## Ba3PdBr4 [I4/mcm]
r²SCAN+rVV10 results
density: 5.42 g/cm³
energy above competing phases: 105 meV/atom
cohesive energy: 4.09 eV/atom

## Li3Ni2RuO6 [C2]
r²SCAN+U results
density: 5.22 g/cm³

## U2Pt5In4 [P-3m1]
r2SCAN results
density: 13.55 g/cm³
energy above competing phases: 60 meV/atom
cohesive energy: 5.15 eV/atom
states at Fermi level: 0.65 per eV per atom

## CoTiO3 [R-3]
PBE results
density: 4.96 g/cm³
energy above competing phases: 110 meV/atom
cohesive energy: 6.01 eV/atom
measured: density = 5 g/cm³ (rhombohedral, 298 K)

## Mg3Ni2H12 [P-4m2]
r2SCAN results
density: 2.66 g/cm³
energy above competing phases: 79 meV/atom
cohesive energy: 2.61 eV/atom
states at Fermi level: 0.20 per eV per atom

## CaC3 [Immm]
r2SCAN results
density: 2.60 g/cm³
cohesive energy: 6.21 eV/atom
states at Fermi level: 0.23 per eV per atom

## CsLiZrSe3 [Cmcm], without spin polarization
r2SCAN results
density: 4.68 g/cm³
cohesive energy: 4.18 eV/atom

## KP [P212121]
r2SCAN results
density: 2.08 g/cm³
energy above competing phases: -7 meV/atom
cohesive energy: 2.67 eV/atom